orthorhombic tridymite (SiO2) in C2221, (110) surface, 4.4 Å film / DFT (PBE) / EA: 2.2 eV; vs measured: SiO2 (amorphous): electron affinity 0.9 eV (300 K, approximate)
InGaAlAs3 in Imm2, (010) surface, 8.3 Å film / DFT (PBEsol) / EA: 4.0 eV
CsLiS in P63/mmc, (11-20) surface, 4.3 Å film / DFT (PBEsol) / EA: 1.4 eV
SnBiSbTe4 in R3m, sheet, 2 layers / rev-vdW-DF2 (remark: doubtful) / EA: 4.6 eV